Calculations on Co2Ag2AlAs [P3m1] with PBE (remark: doubtful) yield a max. atomic spin moment ms of 0.188 μ_B.